Simulation summary

[PBE] HfSi5C6 (space group P3m1, No. 156): crystal density = 4.762 g/cm³, mean nearest-neighbour distance = 1.920 Å, lattice parameter a = 3.158 Å, cell parameter along the c axis = 15.78 Å, avg. NN distance at the Hf site (4 neighbors) = 2.113 Å
[PBE] NiCuAl2 (space group P4/mmm): crystal density = 5.768 g/cm³, mean nearest-neighbour distance = 2.525 Å, lattice parameter a = 2.934 Å, cell parameter along the c axis = 5.892 Å, avg. NN distance at the Ni site (8 neighbors) = 2.505 Å
[PBEsol] Sn5C3 (space group P-43m, No. 215): crystal density = 6.521 g/cm³, mean nearest-neighbour distance = 2.321 Å, lattice parameter a = 5.432 Å, avg. NN distance at the Sn site (4 neighbors) = 2.411 Å
[PBE] KLaCrO4 (space group Cmmm), spins alternating (001) planes: crystal density = 5.181 g/cm³, mean nearest-neighbour distance = 2.096 Å
[rev-vdW-DF2] SrBr2 (space group P42/mnm, No. 136): crystal density = 3.530 g/cm³, mean nearest-neighbour distance = 3.034 Å, lattice parameter a = 7.074 Å, cell parameter along the c axis = 4.653 Å, avg. NN distance at the Sr site (4 neighbors) = 3.040 Å [expt.: SrBr2 (P4/n): density 4.21 g/cm³]
[LDA] Sr2CaZr3O9 (space group Cmmm, No. 65): crystal density = 5.119 g/cm³, mean nearest-neighbour distance = 2.176 Å, lattice parameter a = 5.798 Å, lattice constant b = 17.36 Å, cell parameter along the c axis = 4.079 Å, avg. NN distance at the Zr site (6 neighbors) = 2.048 Å
[PBEsol] half-Heusler ZrCoBi, +0.75% [110] uniaxial strain: crystal density = 10.27 g/cm³, mean nearest-neighbour distance = 2.652 Å, minimum distance from Bi to its nearest neighbors = 2.656 Å, maximum distance from Bi to its first-shell neighbors = 2.667 Å, mean strain normal to the load axis = -0.220 %
[PBEsol] TiC (space group P63mc, No. 186): crystal density = 4.314 g/cm³, mean nearest-neighbour distance = 2.024 Å, lattice parameter a = 3.528 Å, cell parameter along the c axis = 8.553 Å, avg. NN distance at the Ti site (4 neighbors) = 2.068 Å [expt.: TiC (cubic, Fm-3m): density 4.93 g/cm³ (293 K)]
[PBE] c-BN, biaxial ε∥ = -2.4%, (001) plane: crystal density = 3.598 g/cm³, mean nearest-neighbour distance = 1.550 Å, minimum distance from N to its nearest neighbors = 1.550 Å, maximum distance from N to its first-shell neighbors = 1.550 Å, perpendicular strain ε⊥ along the (001) normal = 1.022 % [expt.: unstrained BN (cubic (borazon), F-43m): density 3.45 g/cm³ (single crystal)]
[PBE+D3(BJ)] Hf2S3Se (space group P3m1): crystal density = 6.541 g/cm³, mean nearest-neighbour distance = 2.558 Å, lattice parameter a = 3.631 Å, cell parameter along the c axis = 23.66 Å, avg. NN distance at the Hf site (6 neighbors) = 2.569 Å
[PBEsol] Sn2CSi (space group P3m1, No. 156): crystal density = 6.007 g/cm³, mean nearest-neighbour distance = 2.244 Å, lattice parameter a = 3.248 Å, cell parameter along the c axis = 16.80 Å, avg. NN distance at the C site (4 neighbors) = 2.076 Å
[PBE] Ca2CdZn2O5 (space group R3m): crystal density = 4.318 g/cm³, mean nearest-neighbour distance = 2.093 Å, lattice parameter a = 3.528 Å, cell parameter along the c axis = 43.17 Å, avg. NN distance at the Ca site (4 neighbors) = 2.212 Å